First-principles data

* YTiF$_{6}$ in Fm-3m, No. 225: DFT-LDA net spin moment 0.1 μB per atom
* Fe$_{5}$Ir in Cmmm, No. 65: WC net spin moment 2.1 μB per atom
* Ta2CrFeRu2 in C2/m, +3% uniaxial strain along [100]: DFT (PBEsol) net spin moment 0.2 μB per atom
* HfPdCoGa in F-43m: DFT (r2SCAN) net spin moment 0.4 μB per atom
* MnPt$_{2}$Co$_{3}$ in C2/m, No. 12: DFT (r2SCAN) net spin moment 1.8 μB per atom
* CrFe6Ni7 in P4/mmm, at 1.5 GPa: DFT (r2SCAN) net spin moment 1.6 μB per atom
* Ba₂LaRuO₆ in R3̄: TASK net spin moment 0.3 μB per atom
* MnRe$_{2}$O$_{8}$ (manganese(II) perrhenate) in P-3m1, No. 164, +1.5% equibiaxial strain in (0001), other strain components zero: r2SCAN+rVV10 (remark: not the ground state) net spin moment 0.5 μB per atom
* Fe$_{3}$Cd in Pm-3n, No. 223: v2-sregTM net spin moment 1.9 μB per atom
* AgMn$_{2}$GaSe$_{4}$ in I-42m, No. 121, cell parameters taken from AgZn$_{2}$GaSe$_{4}$: DFT (PBEsol) net spin moment 1.2 μB per atom
* GdGa$_{2}$ in P6/mmm, No. 191, +3% uniaxial deformation along [1-100]: PBEsol+SOC net spin moment 2.4 μB per atom
* CaNiO$_{2}$ in P4/mmm, No. 123, at 4 GPa: PBEsol+SOC (remark: doubtful) net spin moment 0.1 μB per atom